Q: What does r²SCAN give for AlPt$_{12}$Fe$_{3}$ (P4/mmm) ((001)-plane biaxial strain: +0.75%)?
A: The D(E) averaged from about 0.4 eV below to about 0.4 eV above E$_{F}$ is 0.666 states/eV per atom, the spin polarisation near the Fermi level is -1.72 % and the largest single-site spin moment (m$_{max}$) is 3.553 μ_B.

Q: What does PBEsol give for InAu$_{2}$Sb (P2$_{1}$/m) (P21/m ordered phase, 40% dissimilar pairs) (remark: doubtful)?
A: The D(E) averaged from about 0.4 eV below to about 0.4 eV above E$_{F}$ is 0.380 states/eV per atom and the energy relative to the Pm ordering is 8.203 meV atom⁻¹.

Q: What does PBEsol give for Mo$_{3}$TiSi$_{8}$ (Pm) (same cell size and shape as TiMo$_{3}$Ge$_{8}$)?
A: The D(E) averaged from about 0.4 eV below to about 0.4 eV above E$_{F}$ is 0.413 states/eV per atom.

Q: What does optPBE-vdW give for Sn$_{7}$Ni$_{2}$La$_{3}$ (Cmmm)?
A: The D(E) averaged from about 0.4 eV below to about 0.4 eV above E$_{F}$ is 0.453 states/eV per atom.

Q: What does HSE06 give for WV$_{2}$ZrN$_{2}$ (I$\bar{4}$m2)?
A: The D(E) averaged from about 0.4 eV below to about 0.4 eV above E$_{F}$ is 0.358 states/eV per atom.

Task: estimate the PBEsol result for L12 Pd$_{3}$Fe (Pm$\bar{3}$m) (NSP calculation).
Answer: D(E) averaged from about 0.4 eV below to about 0.4 eV above E$_{F}$ 2.187 states/eV per atom and ΔE relative to the FM-initialized calculation 1230 meV per Fe atom

Q: What does PBEsol give for Ni$_{9}$Mn$_{2}$Hf (P4/mmm)?
A: The D(E) averaged from about 0.4 eV below to about 0.4 eV above E$_{F}$ is 0.958 states/eV per atom, the spin polarisation near the Fermi level is 18.38 % and the largest single-site spin moment (m$_{max}$) is 3.142 μ_B.

Task: estimate the HSE03 result for TiWMn4 (P-3m1).
Answer: D(E) averaged from about 0.4 eV below to about 0.4 eV above E$_{F}$ 0.942 states/eV per atom

Task: estimate the r²SCAN result for Al$_{6}$Ni$_{5}$ (Immm).
Answer: D(E) averaged from about 0.4 eV below to about 0.4 eV above E$_{F}$ 0.391 states/eV per atom, Hill-averaged shear modulus G$_{H}$ 81.90 GPa, Hill-averaged Young's modulus 209.5 GPa, Poisson's ratio (Hill) 0.279, polycrystalline longitudinal sound velocity 6.976 km s⁻¹ and transverse wave speed c$_{T}$ in a polycrystalline solid 3.861 km s⁻¹

Q: What does PBEsol give for Mn$_{5}$Si$_{3}$ (P6$_{3}$/mcm) ((0001)-plane biaxial strain: -0.5%) (remark: doubtful: the average over energy may be far from the value at the Fermi level itself, and can even change the other way)?
A: The D(E) averaged from about 0.4 eV below to about 0.4 eV above E$_{F}$ is 1.178 states/eV per atom.

Q: What does HISS give for Au$_{4}$PdY (Cmcm)?
A: The D(E) averaged from about 0.4 eV below to about 0.4 eV above E$_{F}$ is 0.253 states/eV per atom and the energy relative to the R3m phase is 16.23 meV atom⁻¹.

Task: estimate the PBEsol+SOC result for Ir$_{3}$Ta (Pmmn).
Answer: D(E) averaged from about 0.4 eV below to about 0.4 eV above E$_{F}$ 0.614 states/eV per atom

Task: estimate the WC result for NbY$_{6}$Se$_{12}$ (R$\bar{3}$) ((0001)-plane biaxial strain: -3%).
Answer: D(E) averaged from about 0.4 eV below to about 0.4 eV above E$_{F}$ 0.418 states/eV per atom

Task: estimate the rev-vdW-DF2 result for ZrNb2ReS8 (P3m1) (+4.5% shear strain between [1-100] and [11-20]).
Answer: D(E) averaged from about 0.4 eV below to about 0.4 eV above E$_{F}$ 0.581 states/eV per atom, E$_{strain}$ 3.933 meV atom⁻¹ and τ$_{shear}$ 1.670 GPa

Task: estimate the PBEsol result for Ni$_{5}$Ti (P6$_{3}$/mmc).
Answer: D(E) averaged from about 0.4 eV below to about 0.4 eV above E$_{F}$ 1.282 states/eV per atom, Hill-averaged shear modulus G$_{H}$ 78.24 GPa, Hill-averaged Young's modulus 209.2 GPa, energy relative to the Cmmm phase 117.3 meV atom⁻¹, Poisson's ratio (Hill) 0.337 and polycrystalline longitudinal sound velocity 6.178 km s⁻¹

Task: estimate the TM result for SnZnY (P6$_{3}$/mmc).
Answer: D(E) averaged from about 0.4 eV below to about 0.4 eV above E$_{F}$ 0.209 states/eV per atom

Task: estimate the HSEsol result for Hf6Zn4InPb (I4/mmm).
Answer: D(E) averaged from about 0.4 eV below to about 0.4 eV above E$_{F}$ 0.539 states/eV per atom

Q: What does rMS-RPBEl give for V$_{2}$Ta$_{2}$NiCo$_{6}$ (P3m1) (-4.5% biaxial (0001) strain at constant perpendicular cell length)?
A: The D(E) averaged from about 0.4 eV below to about 0.4 eV above E$_{F}$ is 0.734 states/eV per atom.

Task: estimate the r²SCAN-L result for Sr3NiAs2O9 (P-3m1).
Answer: D(E) averaged from about 0.4 eV below to about 0.4 eV above E$_{F}$ 0.354 states/eV per atom, spin polarisation near the Fermi level -30.72 % and largest single-site spin moment (m$_{max}$) 1.634 μ_B

Q: What does LDA give for Cu$_{4}$Au$_{5}$Ge$_{2}$Sb (P3m1)?
A: The D(E) averaged from about 0.4 eV below to about 0.4 eV above E$_{F}$ is 0.344 states/eV per atom.

Task: estimate the HSEsol result for AuUSb$_{2}$ (P4/nmm) ((001)-plane biaxial strain: +2%).
Answer: D(E) averaged from about 0.4 eV below to about 0.4 eV above E$_{F}$ 0.466 states/eV per atom

Task: estimate the HSE06 result for Sc4AsTeSeS (#74) (Imma atomic arrangement with 50% mixed pairs).
Answer: D(E) averaged from about 0.4 eV below to about 0.4 eV above E$_{F}$ 0.365 states/eV per atom

Task: estimate the r²SCAN result for Al$_{5}$Co$_{6}$W (Cmmm) (ferromagnetic order).
Answer: D(E) averaged from about 0.4 eV below to about 0.4 eV above E$_{F}$ 0.379 states/eV per atom, spin polarisation near the Fermi level 47.23 % and largest single-site spin moment (m$_{max}$) 0.773 μ_B

Task: estimate the PBEsol result for Pb$_{4}$Ge$_{7}$C$_{5}$ (Pm) (5 GPa).
Answer: D(E) averaged from about 0.4 eV below to about 0.4 eV above E$_{F}$ 0.273 states/eV per atom